DFT results

Crystal; System; Theory; Remark; Result
amorphous Ge35Se36Te29; -; r2SCAN+rVV10; a learned potential made the glass; "isochoric specific heat capacity from harmonic phonons at 100 K 0.198 J/(g K); isochoric specific heat capacity from harmonic phonons at 150 K 0.232 J/(g K); isochoric specific heat capacity from harmonic phonons at 200 K 0.249 J/(g K); isochoric specific heat capacity from harmonic phonons at 250 K 0.257 J/(g K); isochoric specific heat capacity from harmonic phonons at room temperature 0.262 J/(g K); isochoric specific heat capacity from harmonic phonons at 400 K 0.267 J/(g K)"
amorphous Si58La16Ti15B11 oxide; -; r2SCAN+rVV10; a learned potential made the glass; "electronic contribution to the dielectric constant 2.81; εs 8.08"
a-Si0.76Al0.24O0.63N0.83; -; r2SCAN+rVV10; "a learned potential made the glass; this method failed its lab check; its conductivities tend to be low"; "κAF(300 K) 1.24 W/mK; thermal diffusivity a (T = 300 K) 0.599 mm²/s"
a-HfO2–Sc2O3 (72.6 mol% HfO2, 27.4 mol% Sc2O3); -; r2SCAN+rVV10; a learned potential made the glass; mass per unit volume 7.40 g cm⁻³
a-O66.67Si33.33; oxygen-site hydrogen (H_O); HSE; "this method failed its lab check; a learned potential made the glass; HSE06 spreads holes too much in silica"; "standard deviation of the (+1/0) charge transition level above the VBM across sites 0.40 eV; standard deviation of the (0/-1) charge transition level above the VBM across sites 0.37 eV; standard deviation of the (+1/-1) charge transition level above the VBM across sites 0.13 eV"
a-Si0.8B0.2O1.18N0.48; -; r2SCAN+rVV10; a learned potential made the glass; "isochoric specific heat capacity from harmonic phonons at 500 K 1.01 J/(g K); isochoric specific heat capacity from harmonic phonons at 600 K 1.08 J/(g K)"
amorphous Si67Sr16Ta10Ti7 oxynitride with 23% N; -; a learned potential; -; "mass per unit volume 3.514 g cm⁻³; number density of atoms 70.731 atoms/nm³; average cation CN 4.638"
amorphous Si91Mg9 oxynitride with 41% N; -; r2SCAN with HSE06's shift; a learned potential made the glass; "calculated Tauc gap 5.099 eV; RI at 633 nm 1.751"
a-O60Zn20Sn20; oxygen-site carbon (C_O), averaged over sites; HSE; "this method failed its lab check; a learned potential made the glass; only 3 of 6 sites gave a value; often metastable"; "charge-state transition level (+1/+2) referenced to the VBM 2.91 eV; charge-state transition level (+1/+2) under the CBM -0.36 eV"
a-Ta2O5–Bi2O3–GeO2 (47.6 mol% Ta2O5, 42.9 mol% Bi2O3, 9.5 mol% GeO2); -; r2SCAN+rVV10; a learned potential made the glass; "site-averaged Bi Born charge 4.28 e; site-averaged Ge Born charge 3.80 e; site-averaged O Born charge -2.51 e; site-averaged Ta Born charge 5.96 e"
a-B2O3–SiO2–Y2O3 (49.6 mol% B2O3, 37.4 mol% SiO2, 13 mol% Y2O3); -; r2SCAN with HSE06's shift; a learned potential made the glass; "calculated Tauc gap 6.955 eV; RI at 633 nm 1.600"
amorphous Ge24Sb8Se68; -; r2SCAN+D3; a learned potential made the glass; formation energy -0.171 eV/atom
W56Cu39P5 metallic glass (at.%); -; r²SCAN; "a learned potential made the glass; some cells are partly ordered"; "isochoric specific heat capacity from harmonic phonons at 100 K 0.129 J/(g K); isochoric specific heat capacity from harmonic phonons at 150 K 0.158 J/(g K); isochoric specific heat capacity from harmonic phonons at 200 K 0.171 J/(g K); isochoric specific heat capacity from harmonic phonons at 250 K 0.178 J/(g K); isochoric specific heat capacity from harmonic phonons at room temperature 0.182 J/(g K); isochoric specific heat capacity from harmonic phonons at 400 K 0.187 J/(g K)"
amorphous Si92Al8 oxide; -; r2SCAN+rVV10; "a learned potential made the glass; the cells have voids"; "isochoric specific heat capacity from harmonic phonons at 100 K 0.259 J/(g K); isochoric specific heat capacity from harmonic phonons at 150 K 0.410 J/(g K); isochoric specific heat capacity from harmonic phonons at 200 K 0.538 J/(g K); isochoric specific heat capacity from harmonic phonons at 250 K 0.646 J/(g K); isochoric specific heat capacity from harmonic phonons at room temperature 0.737 J/(g K); isochoric specific heat capacity from harmonic phonons at 400 K 0.877 J/(g K)"
a-O60Al40; interstitial carbon (C_i); HSE; "this method missed its lab check; a learned potential made the glass; only 3 of 6 sites gave a value"; standard deviation of the site distribution of vertical levels for the +1 to 0 transition, referenced to the valence band top 1.02 eV
a-HfO2–ZrO2–Al2O3–Nb2O5 (56.5 mol% HfO2, 30.5 mol% ZrO2, 7.3 mol% Al2O3, 5.6 mol% Nb2O5); -; r2SCAN+rVV10; a learned potential made the glass; "isochoric specific heat capacity from harmonic phonons at 500 K 0.415 J/(g K); isochoric specific heat capacity from harmonic phonons at 600 K 0.430 J/(g K)"
amorphous Ta2O5; P on O's site, mean over sites; r²SCAN; "the same calculation in HSE06 failed its lab check; a learned potential made the glass"; "charge-state transition level (0/+1) referenced to the VBM 2.83 eV; acceptor ionization energy (−1/0) 2.49 eV; charge-state transition level (−1/+1) referenced to the VBM 2.66 eV"
a-Al2O3–Y2O3–SiO2–B2O3 (46.2 mol% Al2O3, 20.5 mol% Y2O3, 29.1 mol% SiO2, 4.3 mol% B2O3); -; r2SCAN+rVV10; a learned potential made the glass; "site-averaged Al Born charge 2.76 e; site-averaged B Born charge 2.26 e; site-averaged O Born charge -1.90 e; site-averaged Si Born charge 3.14 e; site-averaged Y Born charge 3.64 e"
a-Al2O3–SiO2–HfO2–La2O3 (36.2 mol% Al2O3, 29 mol% SiO2, 26.1 mol% HfO2, 8.7 mol% La2O3); -; r2SCAN+rVV10; "a learned potential made the glass; this method failed its lab check; its conductivities tend to be low"; Allen-Feldman thermal conductivity at 600 K 1.06 W/mK
a-O66.67Ge33.33; interstitial nitrogen (N_i); HSE; "this method failed its lab check; a learned potential made the glass; often metastable"; standard deviation of the (-1/-2) charge transition level above the VBM across sites 0.34 eV
a-Ta2O5–TiO2–HfO2 (60 mol% Ta2O5, 22.4 mol% TiO2, 17.6 mol% HfO2); -; r2SCAN+rVV10; a learned potential made the glass; "isochoric specific heat capacity from harmonic phonons at 100 K 0.131 J/(g K); isochoric specific heat capacity from harmonic phonons at 150 K 0.195 J/(g K); isochoric specific heat capacity from harmonic phonons at 200 K 0.244 J/(g K); isochoric specific heat capacity from harmonic phonons at 250 K 0.282 J/(g K); isochoric specific heat capacity from harmonic phonons at room temperature 0.310 J/(g K); isochoric specific heat capacity from harmonic phonons at 400 K 0.348 J/(g K)"
a-C58H37Si5 (2.459 g/cm3); -; r2SCAN+rVV10; "a learned potential made the glass; the glass is under strong stress; this method failed its lab check; its conductivities tend to be low"; "κAF(300 K) 1.28 W/mK; thermal diffusivity a (T = 300 K) 0.627 mm²/s"
a-ZrO2–Al2O3 (91.3 mol% ZrO2, 8.7 mol% Al2O3); -; r²SCAN; a learned potential made the glass; low-frequency dielectric constant 20.480
amorphous Hf74Al17Si9 oxide; -; r2SCAN+rVV10; a learned potential made the glass; "electronic contribution to the dielectric constant 3.98; εs 16.1"